With optB88-vdW, we obtain for P substituting for Se (next to 1 Nb and 2 Ti) in TiNbSe2Te2 (Pm) (1 in 8) a density of states within about 0.4 eV of the Fermi level of 0.523 states/eV per atom.